Computed values

PBEsol+SOC gives K$_{3}$Ag$_{3}$As$_{2}$ (R$\bar{3}$m) (remark: doubtful: it includes the strain energy of another functional's geometry) a ΔH$_{f}$ of -0.3 eV atom⁻¹.

vdW-DF3-opt1 predicts that InGa$_{3}$Al$_{2}$P$_{6}$ (C222) (remark: doubtful: it includes the strain energy of another functional's geometry) has a ΔH$_{f}$ of -0.4 eV atom⁻¹.

LDA predicts that LaRu2B2 (Fddd) has a ΔH$_{f}$ of -0.5 eV atom⁻¹.

HSE gives ZnInAlSe$_{2}$S$_{2}$ (C2) a ΔH$_{f}$ of -0.9 eV atom⁻¹.